First-principles data

According to ωB97M-V/SMD//B3LYP-D4 with 12 explicit outer waters, aqueous [SnCl2(H2O)] (trigonal pyramidal, singlet) has a total outer-water charge (IAO) of 0.08 e.